First-principles data

DFT (r2SCAN) gives CuMnOSe (space group P4/nmm) a formation energy of -0.69 eV/atom.

r2SCAN+U predicts that tetragonal CuF6NiTl2 (space group P4/mmm, tetragonal) has a nearest neighbours (Cu–F) of 2.00 Å, a nearest neighbours (Ni–F) of 2.00 Å and a nearest neighbours (Tl–F) of 2.84 Å.

DFT (r2SCAN) predicts that orthorhombic Ag4GeZn8 (space group Pmm2, orthorhombic) has a resistivity times mean free path along worst axis of 16.6 ×10⁻¹⁶ Ω m².

r2SCAN+rVV10 gives monoclinic GeIr2Se5 (space group P2/m, monoclinic) a field gradient Vzz (Ge) of -10.3 ×10²¹ V/m², a field gradient's asymmetry (Ge) of 0.38, a quadrupole coupling size (Ge) of 48.9 MHz and a highest NQR line (Ge) of 8.06 MHz.

DFT (r2SCAN) predicts that RhAl2 (space group Fd-3m) has a mean Bader basin volume (Rh) of 29.8 Å³ and a mean Bader basin volume (Al) of 7.4 Å³.

DFT (r2SCAN) gives Mn4GaAl5 (space group C2/m) a resistivity times mean free path along worst axis of 30.2 ×10⁻¹⁶ Ω m² and a spin polarisation of current of 46 %.

DFT (r2SCAN) predicts that ScMg5Au6 (space group Immm) has a states at the Fermi level of 0.35 per eV per atom.

r2SCAN+rVV10 predicts that orthorhombic RbSe3Tl (space group Cmc2_1, orthorhombic) has a nearest neighbours (Se–Se) of 2.39 Å, a nearest neighbours (Tl–Se) of 3.23 Å and a nearest neighbours (Rb–Se) of 3.45 Å.

r2SCAN+U predicts that monoclinic BiCa2MnO6 (space group P2_1/m, monoclinic) has an electron effective mass of 1.40 m_e.

r2SCAN+rVV10 shifted to the HSE06 gap predicts that monoclinic BaSeTe (space group C2, monoclinic) has a refractive index at 589 nm (along a) of 3.63, a refractive index at 589 nm (along b) of 2.39 and a refractive index at 589 nm (perpendicular to the ab plane) of 2.33.

r2SCAN+rVV10 gives triclinic Cl6Cu2KSr (space group P-1, triclinic) a site moments (Cu) of 0.35 μB.

DFT (r2SCAN) predicts that triclinic F19Li3Zr4 (space group P-1, triclinic) has a mean Bader basin volume (Li) of 3.2 Å³, a mean Bader basin volume (Zr) of 9.6 Å³ and a mean Bader basin volume (F) of 15.5 Å³.

DFT (r2SCAN) gives potassium nitrate phase IV a field gradient Vzz (K) of 1.40 ×10²¹ V/m², a field gradient's asymmetry (K) of 0.99, a quadrupole coupling size (K) of 2.04 MHz, a highest NQR line (K) of 1.18 MHz, a field gradient Vzz (N) of -0.147 ×10²¹ V/m² and a field gradient's asymmetry (N) of 0.74.

DFT (r2SCAN) predicts that orthorhombic Ce2Pd9Sb3 (space group Cmcm, orthorhombic) has a resistivity times mean free path along worst axis of 26.7 ×10⁻¹⁶ Ω m² and a spin polarisation of current of 0.0 %.

DFT (r2SCAN) gives orthorhombic Al6MgRu5 (space group Immm, orthorhombic) a volume of 13.7 Å³/atom.

DFT (r2SCAN) predicts that MgAg2Ga (space group P63/mmc) has an interband ε2 (3 eV) of 14 and an interband ε2 (5 eV) of 2.9.